Computed values

MgCo2O3 (P3m1, trigonal) / LDA+U (remark: not the ground state) / mean electron effective mass: 0.24 electron masses
Sc2ZrSiO7 (Cm, monoclinic) / SevenNet-l3i5 (machine-learned potential) / shear modulus (Hill average): 36.60 GPa / Young's modulus (Hill average): 99.23 GPa / Poisson's ratio (Hill average): 0.356 / longitudinal speed of sound in a polycrystal: 6.751 km/s / transverse speed of sound in a polycrystal: 3.194 km/s / elastic Debye temperature: 449.2 K
CaF2-type PtGa2, under biaxial strain of +0.8% in the (001) plane / SevenNet-0 (machine-learned potential) / lowest optical phonon at the zone centre (negative if imaginary): 132.5 cm⁻¹
Hf8Si7Ge (C2/m, monoclinic) / DFT (r2SCAN) / calculated band gap: 0.00 eV
Ni3Ag3Sn2 (Pm, monoclinic), [100] axis strained uniaxially by -0.8% / DFT (PBEsol) / density of states within about 0.2 eV of the Fermi level: 0.479 states/eV per atom / energy relative to the unstrained cell: 0.273 meV/atom / uniaxial stress, positive in tension: -0.576 GPa
NaLi7O4 (Cm, monoclinic), under biaxial strain of -0.5% in the (010) plane / revTPSS / mean electron effective mass: 0.61 electron masses
ScGaO3 (R32, rhombohedral), P = 16 GPa / HSEsol / calculated band gap: 5.87 eV
Co11GeSi4 (Pm-3m, cubic) / DFT (PBE) / net magnetic moment: 0.76 μB per atom
EuZrC4 (C2/m) / DFT (r2SCAN) / net magnetic moment: 1.10 μB per atom
LiZnSb (P63mc, hexagonal) / DFT-LDA / mean electron effective mass: 0.12 electron masses
Mg2Cu2S3Se (P3m1, trigonal) / DFT (PBE) / density of states within about 0.2 eV of the Fermi level: 0.607 states/eV per atom
Sc5SbSe4Te5 (Cm) / DFT-LDA / mean distance from the Sc site to its 6 nearest neighbours: 2.792 Å
ZrMg (P4/mmm, tetragonal), same cell size and shape as PdMg / PET-OMAD-S (machine-learned potential) / elastic constant C11: 218.4 GPa / elastic constant C12: 165.9 GPa / elastic constant C13: 203.7 GPa / elastic constant C33: 183.2 GPa / elastic constant C44: 126.0 GPa
B3AlN3As (P3m1, trigonal) / PET-MAD-S 1.6 (machine-learned potential) / formation energy: -0.79 eV per atom
MgSn2O3, 2D slab / DFT (PBE) / ionization potential: 4.75 eV
Zn3InAlO6 (R3m, rhombohedral), P = 9 GPa / DFT (PBE) / calculated band gap: 0.00 eV